Dissolved Pd in NiSi2 (space group Fm-3m) (rich limits set by the pure elements or spontaneous vacancies, ignoring other compounds) was studied in RPBE on r²SCAN geometries (remark: the same calculation in r2SCAN missed its lab check; may not be converged with the cell's size; this route is in doubt), where its activation energy for Si-vacancy-mediated diffusion at equilibrium under Ni-rich conditions, referenced to the most stable site equals 1.73 eV and its Q (V_Si mechanism, equilibrium, Si-rich, from the most stable site) equals 2.20 eV.

Dissolved Ca in TaSi2 (space group P6_222) (rich limits set by the pure elements or spontaneous vacancies, ignoring other compounds) was studied in PBEsol on r²SCAN geometries (remark: the same calculation in r2SCAN missed its lab check), where its activation energy for Si-vacancy-mediated diffusion at equilibrium under Ta-rich conditions, referenced to the most stable site equals 2.16 eV and its Q (V_Si mechanism, equilibrium, Si-rich, from the most stable site) equals 5.65 eV.

Within RPBE on r²SCAN geometries, dissolved Be in TiSi2 (space group Cmcm) (rich limits set by the pure elements or spontaneous vacancies, ignoring other compounds) (remark: the same calculation in r2SCAN missed its lab check) is found to have an activation energy for Si-vacancy-mediated diffusion at equilibrium under Ti-rich conditions, referenced to the most stable site of 1.25 eV and a Q (V_Si mechanism, equilibrium, Si-rich, from the most stable site) of 1.94 eV.

Dissolved Rh in NiSi (space group Pnma) (rich limits set by the pure elements or spontaneous vacancies, ignoring other compounds) was studied in PBEsol on r²SCAN geometries (remark: the same calculation in r2SCAN missed its lab check; may not be converged with the cell's size; this route is in doubt), where its activation energy for Si-vacancy-mediated diffusion at equilibrium under Ni-rich conditions, referenced to the most stable site equals 2.64 eV and its Q (V_Si mechanism, equilibrium, Si-rich, from the most stable site) equals 6.18 eV.